Computed values

[r²SCAN] Pd3NiCa2Ge4 (space group P-4m2): real part ε1 of the complex permittivity for 633 nm light = -10, imaginary dielectric function ε2(633 nm) = 10
[r²SCAN] In3Ag2Sr2 (space group C2/m): real part ε1 of the complex permittivity for 633 nm light = -11, imaginary dielectric function ε2(633 nm) = 16
[r²SCAN] AlPtEr (space group Pnma): real part ε1 of the complex permittivity for 633 nm light = -3.0, imaginary dielectric function ε2(633 nm) = 16
[r²SCAN] Al3Pt4Y2 (space group Cmce): real part ε1 of the complex permittivity for 633 nm light = -1.4, imaginary dielectric function ε2(633 nm) = 17
[r²SCAN] TlCa2N (space group Cmcm): real part ε1 of the complex permittivity for 633 nm light = 1.1, imaginary dielectric function ε2(633 nm) = 8.9
[r²SCAN] ZrHfN2 (space group P6_3/mmc): real part ε1 of the complex permittivity for 633 nm light = -0.86, imaginary dielectric function ε2(633 nm) = 35
[r²SCAN+rVV10] Sc4Bi3Se (space group Cmmm): real part ε1 of the complex permittivity for 633 nm light = 7.9, imaginary dielectric function ε2(633 nm) = 13
[r²SCAN] PdPt2Bi2 (space group R-3m): real part ε1 of the complex permittivity for 633 nm light = -13, imaginary dielectric function ε2(633 nm) = 19
[r²SCAN] Ga2AgCuY2 (space group P3m1): real part ε1 of the complex permittivity for 633 nm light = -6.7, imaginary dielectric function ε2(633 nm) = 15
[r²SCAN] NbS (space group P-6m2): real part ε1 of the complex permittivity for 633 nm light = 6.2, imaginary dielectric function ε2(633 nm) = 7.4
[r²SCAN] SnTlPt2 (space group Pmmn): real part ε1 of the complex permittivity for 633 nm light = -5.8, imaginary dielectric function ε2(633 nm) = 15
[r²SCAN] Ba2Si (space group P-62m): real part ε1 of the complex permittivity for 633 nm light = 2.8, imaginary dielectric function ε2(633 nm) = 18